Simulation summary

When Rb$_{2}$YScTe$_{4}$ (P2/m) is calculated with r2SCAN+rVV10, the calculated direct band gap is 1.31 eV and the calculated band gap in the presence of spin-orbit coupling is 1.02 eV.
We ran DFT (r2SCAN) on Ca2Rh5ZnP2 (P4/mbm) and found that its intensity reflection coefficient at 450 nm is 46 %, its intensity reflection coefficient at 550 nm is 53 %, its intensity reflection coefficient at 633 nm is 54 % and its intensity reflection coefficient at 650 nm is 53 %.
When CaCuO$_{2}$ (Pnma) is calculated with r2SCAN+U, the d$_{NN}$(Cu–O) is 1.94 Å and the d$_{NN}$(Ca–O) is 2.36 Å.
We ran r2SCAN+U on Mg$_{30}$SnVO$_{32}$ (P4/mmm) and found that its magnetic moment per atom is 0.05 μ_B/atom.
We ran DFT (r2SCAN) on YScRuRh (P4mm) and found that its heat of formation is -0.70 eV atom⁻¹.
When Ga2SnBr6 (R3) is calculated with r2SCAN+rVV10, the calculated VBM–CBM gap is 2.68 eV.
When Ti$_{4}$TaZn$_{5}$ (P4/mmm) is calculated with DFT (r2SCAN), the ⟨V$_{Bader}$⟩(Ti) is 12.2 Å3, the ⟨V$_{Bader}$⟩(Ta) is 16.6 Å3 and the ⟨V$_{Bader}$⟩(Zn) is 17.8 Å3.
We ran DFT (r2SCAN) on Ca3Pd2Ge7 (Cmmm) and found that its ⟨V$_{Bader}$⟩(Ca) is 13.8 Å3, its ⟨V$_{Bader}$⟩(Pd) is 22.1 Å3 and its ⟨V$_{Bader}$⟩(Ge) is 22.6 Å3.